Calculated properties

r2SCAN+rVV10 predicts that the reaction O-H* + O-Mg(C5H5)* → (O)2Mg* + CpH (later ligand exchange; following O-H* + MgCp2 → O-Mg(C5H5)* + CpH; the grafted Mg is bonded to two O and one OH of the surface) on hydroxylated monoclinic HfO2(-111), with 2.3 terminal OH and 2.3 bridging OH per nm² (1.31 nm² surface cell) has a Hirshfeld charge on the reacting O atom in the transition state of -0.46 e, a Hirshfeld charge on the reacting H atom in the transition state of 0.05 e, a Hirshfeld charge on the reacting Mg atom in the transition state of 0.44 e, an E_HOMO − E_vac of the slab after the reaction step with any gaseous product removed of -5.78 eV and an energy of the slab's lowest unoccupied state relative to the vacuum level after reaction and removal of any gas-phase product of -1.61 eV.